YbAlB4 (Cmmm): theory against experiment

### Band gap
| source | value | notes |
|---|---|---|
| r²SCAN | 0.00 eV | calculated |
| experiment | 0 eV | β, a metal, no gap |